vdW-DF3-opt2 run on Rb3TlTa2S2Br10 [Pmm2] (remark: doubtful: it includes the strain energy of another functional's geometry) finished: mixing energy relative to Tl2TaSBr5 and Rb2TaSBr5 in the I4mm structure = 0.616 meV/atom